Simulation summary

Compound  Space group  Theory  Result
AgNO₂  C2  r²SCAN+rVV10  electron density of states mass 5.9 m_e; effective density of conduction states at 300 K 3.6e+20 per cm³; distance to the next conduction band 3.58 eV; hole mass 1.5 m_e; hole density of states mass 1.6 m_e; effective density of valence states at 300 K 5.1e+19 per cm³
HfSnCl6  P-31c  r²SCAN+rVV10  energy above hull 7 meV/atom; cohesive energy 4.06 eV/atom; density 3.63 g/cm³; formation energy with spin-orbit coupling -1.800 eV/atom
LiPuS₄U₂  P2/m  r2SCAN meta-GGA  calculated band gap with spin-orbit coupling 0.00 eV
Pb2PtBr8  C2/m  r²SCAN+rVV10  mean Bader charge (Pb) 1.19 e; mean Bader charge (Pt) 0.65 e; mean Bader charge (Br) -0.38 e
H₃O₅Tc  P1  r²SCAN+rVV10  nearest neighbours (O–H) 1.01 Å; nearest neighbours (Tc–O) 1.68 Å
Mn₂NbNi₉  P4/mmm  r2SCAN meta-GGA  bulk modulus 199 GPa
K3WO3F3  R3  r2SCAN meta-GGA  electron mass (in the ab plane) 3.0 m_e; electron mass (along c) 7.0 m_e
SeZr₃  I4̄  r2SCAN meta-GGA  electrons per atom (filled shells, Zr 4d) 3.2; band centre from the Fermi level (filled shells, Zr 4d) -1.70 eV; electrons per atom (filled shells, Se 4p) 4.3; band centre from the Fermi level (filled shells, Se 4p) -5.76 eV
Cs₂Li₂S₄Ti  P4₂/mcm  r²SCAN+rVV10  bulk over shear modulus 1.62; longitudinal sound speed 3.69 km/s; transverse sound speed 2.15 km/s; mean sound speed 2.38 km/s; Debye temperature 237 K; minimum lattice thermal conductivity 0.50 W/(m K)
In₅MgSc₂  Amm2  r2SCAN meta-GGA  interband ε2 (0.5 eV) 57; interband ε2 (0.75 eV) 60; interband ε2 (1 eV) 60; interband ε2 (1.25 eV) 47; interband ε2 (1.5 eV) 35; interband ε2 (2 eV) 27
F₈Li₂PuYb  I4̄  r2SCAN meta-GGA  net moment 0.33 μB/atom
GePd₄Si  Pnma  HSE06 hybrid DFT  calculated band gap 0.00 eV
Sr₂P₄O₁₂·6H₂O  P1̄  r2SCAN meta-GGA  elastic constant (C11) 52.8 GPa; elastic constant (C12) 28.6 GPa; elastic constant (C13) 28.1 GPa; elastic constant (C22) 88.9 GPa; elastic constant (C23) 30.0 GPa; elastic constant (C33) 91.8 GPa
GaMn₂Pt₉  P4/mmm  r2SCAN meta-GGA  volume 14.9 Å³/atom
Rh₂RuY₃  Cmmm  r2SCAN meta-GGA  resistivity times mean free path along worst axis 15.7 ×10⁻¹⁶ Ω m²
Ga₄LaSr₂  Immm  r2SCAN meta-GGA  colour CIELAB (L*) 75; colour CIELAB (a*) -3; colour CIELAB (b*) 2; colour CIELAB (C*) 4